Simulation summary

Sr2TcO4 in I4/mmm, tetragonal by DFT-r2SCAN → calculated VBM–CBM gap 0.0 eV
CsLiCdTe2 in I-4m2, (100) surface, 11.5 Å film by N12-SX → calculated VBM–CBM gap 2.2 eV
Sn3Sb2Se6 in P-31m, trigonal by DFT-HSE06 → calculated VBM–CBM gap 0.0 eV
MnFeAl2 in I-4m2, tetragonal, (100) slab, slab thickness = 3.6 Å by DFT-HSE06 → calculated VBM–CBM gap 0.0 eV
CoVO4 in Cmcm, (110) surface, 13.5 Å film by DFT-HSE06 → calculated VBM–CBM gap 1.9 eV
W8Cr in I4/mmm, (110) surface, 13.2 Å film by TASK → calculated VBM–CBM gap 0.0 eV
Ti5WMn4 in P4/mmm, tetragonal by HSEsol → calculated VBM–CBM gap 0.0 eV
CoPS in Pca2_1, orthorhombic, (100) slab, slab thickness = 10.7 Å by DFT-HSE06 → calculated VBM–CBM gap 1.0 eV [lab value: bulk CoPS (pyrite-type derivative, tetragonal): band gap = 0.4 eV (298 K)]
TiSi in Cmmm, (010) surface, 12.4 Å film by DFT-PBEsol → calculated VBM–CBM gap 0.0 eV [lab value: bulk TiSi (Pnma): band gap = 0 eV (metallic, no gap)]
Pt6Ni2Al in C2/m, monoclinic, (100) slab, slab thickness = 8.1 Å by DFT-HSE06 → calculated VBM–CBM gap 0.0 eV
SrScCuSSe2 in Cmcm, (110) surface, 7.5 Å film by DFT-HSE06 → calculated VBM–CBM gap 2.4 eV
RuPt5 in Amm2, orthorhombic by DFT-HSE06 → calculated VBM–CBM gap 0.0 eV